{"compound": "BaAgGaSn2", "space_group": "I-4m2, no. 119", "method": "r2SCAN", "formation enthalpy [eV atom⁻¹]": -0.42}
{"compound": "La4SiSb2", "space_group": "I-42d, no. 122", "method": "r2SCAN+rVV10", "formation enthalpy [eV atom⁻¹]": -1.15}
{"compound": "LiMnHP2O7", "space_group": "P-1", "method": "r2SCAN+U", "formation enthalpy [eV atom⁻¹]": -2.31}
{"compound": "NH4(H2O2)F", "space_group": "Pnma, no. 62", "method": "r2SCAN+rVV10", "formation enthalpy [eV atom⁻¹]": -0.81}
{"compound": "TaCoNi2", "space_group": "P4/mmm, no. 123", "method": "r2SCAN", "formation enthalpy [eV atom⁻¹]": -0.23}
{"compound": "MgAu3Zn2", "space_group": "Cmmm, no. 65", "method": "r2SCAN", "formation enthalpy [eV atom⁻¹]": -0.36}
{"compound": "Ac2MgMnS5", "space_group": "Cmc21, no. 36", "method": "r2SCAN", "formation enthalpy [eV atom⁻¹]": -2.03}
{"compound": "Ba4AgGe3", "space_group": "Pmm2, no. 25", "method": "r2SCAN", "formation enthalpy [eV atom⁻¹]": -0.56}
{"compound": "K4Ac3PuO8", "space_group": "R-3m, no. 166", "method": "r2SCAN", "formation enthalpy [eV atom⁻¹]": -2.75}
{"compound": "Li2CeSbSe4", "space_group": "I-4m2, no. 119", "method": "r2SCAN", "formation enthalpy [eV atom⁻¹]": -1.30}
{"compound": "TiWFe4", "space_group": "F-43m, no. 216", "method": "r2SCAN", "formation enthalpy [eV atom⁻¹]": 0.02}
{"compound": "BiOAt", "space_group": "P4/nmm, no. 129", "method": "r2SCAN+rVV10", "formation enthalpy [eV atom⁻¹]": -0.99}
{"compound": "MgMoRu2", "space_group": "Fm-3m", "method": "r2SCAN", "formation enthalpy [eV atom⁻¹]": -0.10}
{"compound": "C16H12CdN2O8", "space_group": "P2/c, no. 13", "method": "r2SCAN+rVV10", "formation enthalpy [eV atom⁻¹]": -0.43}
{"compound": "Pd7Sb", "space_group": "Fm-3m", "method": "r2SCAN", "formation enthalpy [eV atom⁻¹]": -0.23}
{"compound": "Co5CuGa4", "space_group": "P4/mmm, no. 123", "method": "r2SCAN", "formation enthalpy [eV atom⁻¹]": -0.09}